{"formula": "Mo(CO)6 on α-cristobalite SiO2(101) with 2.4 trimethylsiloxy and 2.4 OH groups per nm²", "case": "not dissociated, surface concentration 0.61E14 cm-2", "xc": "r²SCAN+rVV10", "remark": "one of several forms of this termination", "shortest nonbonded distance from O of the adsorbed species to H of the substrate surface [Å]": 2.66, "largest Mo-C bond length change upon adsorption [Å]": 0.013}
{"formula": "a-In–Ga–Zn–O with cation ratio In:Ga:Zn = 1:1:4", "case": "O atom (bonded to 1 In and 3 Zn; 3.40 Å from the defect) at an O vacancy (charge 0; the missing O was bonded to 1 In, 1 Ga and 1 Zn; nearest metals Ga at 1.4 Å, In at 1.8 Å, Zn at 2.5 Å, In at 3.5 Å and In at 3.5 Å)", "xc": "HSE06 on r²SCAN geometries", "remark": "such values missed their lab check; a learned potential made the glass", "¹⁷O quadrupolar coupling constant C_Q [MHz]": 3.16}
{"formula": "otherwise H-covered Si(001)-2×1, with its top layer of Ge", "case": "reaction SiHCl* → Si* + HCl(g) (elimination from an adsorbed fragment; the group's Cl leaves with one of its own H atoms) bridging the two atoms of one dimer (Ge and Ge), 2.36 nm² cell", "xc": "transition-state theory on RPBE//r²SCAN+rVV10", "remark": "not checked against measurements", "log10 of the rate coefficient for crossing the barrier, in s⁻¹, at 400 °C": -3.4, "log10 of the rate coefficient for crossing the barrier, in s⁻¹, at 600 °C": 0.5, "log10 of the rate coefficient for crossing the barrier, in s⁻¹, at 800 °C": 3.0, "log10 of the rate coefficient for crossing the barrier, in s⁻¹, at 1000 °C": 4.8}
{"formula": "wurtzite ZnO", "sg": "P63mc", "case": "interstitial Cu", "xc": "DD-RSH-CAM + a hydrogenic model with r²SCAN's band mass", "remark": "a lower state may be missing; less sure for a partly filled d or f shell; the host's gap may be too wide; this method missed its lab check", "transition level ε(0/1+) measured from the VBM [eV]": 3.91, "transition level ε(0/1+) measured down from the CBM [eV]": 0.03}
{"formula": "MoOF4···B(OH)(OSiH3)2 pre-reactive complex leading to Mo(OB(OSiH3)2)(OH)F4 in the gas phase", "case": "singlet; second reactant: a molecular model of boron's hydroxyl; surface modeled: silica", "xc": "r²SCAN-D4//ωB97X-D3(BJ)", "remark": "not checked against measurements", "ΔH(298 K) relative to separated reactants [kJ mol⁻¹]": -56.5}
{"formula": "the aqueous cleavage of the Si-Ge bond of Si(GeH3)2F-GeH3 (a cluster model of SiGe) by F⁻", "case": "3 further explicit waters, etchant at 1 mol/L, associative path", "xc": "ωB97M-V/SMD//B3LYP-D4", "remark": "this method missed its lab check; no saddle was found, so a constrained structure stands in for it", "electronic energy of the first transition state (Si-F bond formation) relative to the separated reactants [kJ mol⁻¹]": -32.2, "electronic energy of TS3 (Si–O bond formation) relative to separated reactants [kJ mol⁻¹]": -12.8}
{"formula": "a-In–Ga–Zn–O with cation ratio In:Ga:Zn = 3:1:2", "case": "O atom (bonded to 3 In; to 3 In and 1 Zn without the defect; 2.82 Å from the defect) at interstitial H (charge -1; as H on metal; nearest metals In at 1.8 Å, In at 2.1 Å, Zn at 2.6 Å, Ga at 3.1 Å and In at 3.2 Å)", "xc": "HSE06 on r²SCAN geometries", "remark": "such values missed their lab check; a learned potential made the glass; usually not the lowest form at this charge", "¹⁷O quadrupolar coupling constant C_Q [MHz]": 5.04}
{"formula": "decomposition of surface-bound WO2F to surface-bound WOF and oxygen adatom on W(110)", "xc": "harmonic transition-state theory on r²SCAN+rVV10//rev-vdW-DF2", "remark": "the same calculation in rev-vdW-DF2 missed its lab check on barriers", "log10 k_fwd (s⁻¹) at 200 °C": 12.3, "log10 k_fwd (s⁻¹) at 300 °C": 12.4, "log10 k_fwd (s⁻¹) at 400 °C": 12.5, "log₁₀(k_−1/s⁻¹), reverse step, per site with θ = 1 for each reacting adsorbate, T = 300 °C": 5.9}
{"formula": "the gas-phase dissociation Hacac⁺ → acac + H⁺", "case": "parent molecule: acetylacetone (enol), acac: the neutral radical of the acetylacetonato ligand", "xc": "ωB97M-V//ωB97X-D3(BJ)", "remark": "not checked against measurements", "E_diss at 0 K [eV]": 8.82}
{"formula": "a 3-atom Ti cluster on a free monolayer of MoS2, with one top S in 16 missing", "case": "lowest form found, unreacted with the surface", "xc": "r²SCAN+rVV10", "remark": "this method missed its lab check; the program warned about an electronic state; the flat form isn't level", "excess energy per atom relative to the bulk metal [eV]": 1.00, "energy released per atom on forming the adsorbed cluster from free gas-phase atoms (positive if exothermic) [eV]": 3.88}
{"formula": "PF2O adsorbed on Rh(111)", "xc": "RPBE//rev-vdW-DF2", "remark": "the same calculation in rev-vdW-DF2 missed its lab check", "reaction energy of formation from gaseous H2O, PH3, HF and H2 [eV]": -1.81}
{"formula": "AlCl⁺ + NiPr2 + 2e⁻ channel in electron ionization of gas-phase AlCl(NiPr2)", "xc": "B2GP-PLYP-D3(BJ)//ωB97X-D3(BJ)", "remark": "not checked against measurements", "minimum energy thermochemically required for the reaction at 0 K [eV]": 11.04}
{"formula": "decomposition of adsorbed MoO2(NH3)Br to adsorbed MoO2Br and NH3 over the Mo/N-terminated (001) surface of β-Mo2N", "xc": "rev-vdW-DF2", "remark": "this method missed its lab check", "activation barrier relative to the adsorbed reactant [eV]": 0.69}
{"formula": "SiH3SiH2SiH2* → SiH2SiH2* + SiH3* on Si-terminated Mo5Si3(110)", "xc": "harmonic transition-state theory on rev-vdW-DF2", "remark": "this method missed its lab check on barriers", "log₁₀(k_−1/s⁻¹), reverse step, per site with θ = 1 for each reacting adsorbate, T = 300 °C": 1.0}
{"formula": "adsorbed La atom on the La termination of C15 Al2La(111)", "case": "unreconstructed", "xc": "PBEsol", "remark": "the same calculation in r2SCAN missed its lab check on pure metals' adatoms; another, rearranged cut of this plane is lower; this ideal face wouldn't be stable in equilibrium", "migration energy [eV]": 0.24, "activation energy for diffusion (formation + migration), stoichiometric crystal at 300 °C [eV]": 1.86}
{"formula": "gaseous GaBr2I", "case": "name: dibromoiodogallium", "xc": "ωB97M-V without VV10//ωB97X-D3(BJ)", "permanent dipole moment (PDM) [D]": 0.62}